{"formula": "4H-carborundum", "case": "interstitial rhodium (Rh_{i}), 4H polytype, charge +3, atom: Rh with 6 C at 2.16 to 2.20 Å and 6 Si at 2.18 to 2.67 Å, part of the defect", "xc": "r2SCAN ΔSCF", "remark": "such values missed their lab check, which had only other elements; less sure, as charge may have moved towards the hole", "Rh 3d core-level shift with respect to the rhodium interstitial in the -1 charge state [eV]": 4.28, "final-state component of the Rh 3d CLS (vs. Rh_i with q = -1) [eV]": -0.12}